[r2SCAN meta-GGA] Ga2Nb [I4_1/amd]: g(EF) = 0.34 per eV per atom
[r2SCAN meta-GGA] Cr2N [P2_1/c]: g(EF) = 0.16 per eV per atom
[r2SCAN meta-GGA] Zn3AuBa2Ge4 [P-4m2]: g(EF) = 0.31 per eV per atom
[r2SCAN meta-GGA] Ir2PtZn6 [P6/mmm]: g(EF) = 0.28 per eV per atom